Computed values

compound & case & theory & remark & change in adsorbate binding energy from the clean surface (positive = weakened, negative = strengthened) [eV] \\
\hline
MoCl$_{5}$ adsorbed on Mo(110) already carrying 3.6 C$_{2}$H$_{5}$ adsorbates per square nanometre & slab cell with a surface area of 1.12 nm² & r²SCAN+rVV10//rev-vdW-DF2 & the same calculation in rev-vdW-DF2 missed its lab check on clean surfaces; the layer rearranges into a higher form than its reference, and a lower one may exist; it may split as it lands; an adsorbed state may be short-lived & 0.75 \\
RuCl2(CO) adsorbed on Ru(0001) precovered with 4.9 I per nm² & 1.02 nm² cell & RPBE//rev-vdW-DF2 & the same calculation in rev-vdW-DF2 missed its lab check on clean surfaces; an adsorbed state may be short-lived & 0.79 \\
Ir(EtCp)(cod) adsorbed on Ir(111) precovered with 5.6 NH per nm² & 1.61 nm² cell, cod: 1,5-cyclooctadiene & r²SCAN+rVV10//rev-vdW-DF2 & the same calculation in rev-vdW-DF2 missed its lab check on clean surfaces; the layer has a lower arrangement that the search missed; the search may have missed a lower arrangement of the layer; it binds differently on the clean surface & 0.24 \\
CO adsorbed on Si-terminated tetragonal MoSi2(112) precovered with 2.4 Cl per nm² & 1.65 nm² cell & optB88-vdW//rev-vdW-DF2 & the same calculation in rev-vdW-DF2 missed its lab check on clean surfaces; the clean surface's cell may differ in width & -0.27 \\
RhH(PF$_{3}$)$_{4}$ adsorbed on the Rh(111) surface precovered with 5.1 × 10^14 P atoms/cm² & slab cell with a surface area of 1.57 nm² & optB88-vdW//rev-vdW-DF2 & the same calculation in rev-vdW-DF2 missed its lab check on clean surfaces; it binds differently on the clean surface & 0.53 \\
PF3 adsorbed on Ni/Si-terminated NiSi(111) precovered with 13.0 Si per nm² & 1.54 nm² cell & rev-vdW-DF2 & this method missed its lab check on clean surfaces; the search may have missed a lower arrangement of the layer; the clean surface's cell may differ in width & 0.52 \\
CoCp(CO)2 adsorbed on Co/Si-terminated CoSi(100) precovered with 20.5 Co per nm² & slab cell with a surface area of 1.56 nm² & optB88-vdW//rev-vdW-DF2 & the same calculation in rev-vdW-DF2 missed its lab check on clean surfaces; a pose with a barely broken bond is lower; an adsorbed state may be short-lived; it may split as it lands; it binds differently on the clean surface & -0.83 \\
Al(CH$_{3}$)$_{3}$* on acac-precovered NiAl(110) (mixed Al–Ni termination, 2.4 acac ligands/nm²) & 1.64 nm² cell, acac: acetylacetonate & r²SCAN+rVV10//rev-vdW-DF2 & the same calculation in rev-vdW-DF2 missed its lab check on clean surfaces; the clean surface's cell may differ in width & 0.31 \\
SiHI$_{2}$ adsorbed on Si-terminated CoSi$_{2}$(111) precovered with 6.3 I per nm² & slab cell with a surface area of 1.12 nm² & RPBE//rev-vdW-DF2 & the same calculation in rev-vdW-DF2 missed its lab check on clean surfaces; an adsorbed state may be short-lived & 1.58 \\
Cu(hfac)2 adsorbed on Al-terminated θ-CuAl2(001) precovered with 15.9 Al per nm² & 1.83 nm² cell, hfac: hexafluoroacetylacetonate & RPBE//rev-vdW-DF2 & the same calculation in rev-vdW-DF2 missed its lab check on clean surfaces; it may split as it lands; it binds differently on the clean surface & 0.94 \\
TiCl$_{4}$* on Si-terminated C54-TiSi$_{2}$(111) precovered by Cl* at 10.3 nm⁻² & slab cell with a surface area of 1.36 nm² & r²SCAN+rVV10//rev-vdW-DF2 & the same calculation in rev-vdW-DF2 missed its lab check on clean surfaces; the surface itself rearranges; the layer rearranges into a lower form than its reference; it may split as it lands; may include a further rebuilding of the surface; it binds differently on the clean surface & 0.30 \\
Si$_{2}$Cl$_{6}$ on the CH$_{3}$O-modified NbSi$_{2}$(10$\bar{1}$2) slab (silicon termination, initial CH$_{3}$O surface density 3.9 per nm²) & slab cell with a surface area of 1.53 nm² & r²SCAN+rVV10//rev-vdW-DF2 & the same calculation in rev-vdW-DF2 missed its lab check on clean surfaces; the surface itself rearranges; the layer rearranges into a higher form than its reference, and a lower one may exist; an adsorbed state may be short-lived; it binds differently on the clean surface & -0.19 \\
SiH2I2 adsorbed on Si-terminated PtSi(011) (axes b < a < c) precovered with 3.8 CH2CHCH2 per nm² & 1.58 nm² cell & rev-vdW-DF2 & this method missed its lab check on clean surfaces; it binds differently on the clean surface & 0.06 \\